Computed values

According to r2SCAN+rVV10, SrBiSe3 (space group C2/m) has an energy above the convex hull of 142 meV per atom, a cohesive energy of 3.57 eV/atom, a ρ of 5.53 g cm⁻³ and a formation energy per atom including spin-orbit coupling of -1.000 eV/atom. According to r2SCAN, Zn2HgCs3F9 (space group P-3m1) has an in-plane electron effective mass m*ab of 0.49 m₀ and an electron effective mass along the c axis of 0.58 m₀. According to r2SCAN, Rh3NbTa2 (space group P4/mmm) has an average volume per atom of 15.6 Å3/atom. According to r2SCAN, AlAg3La2 (space group Fmmm) has an average volume per atom of 24.5 Å3/atom.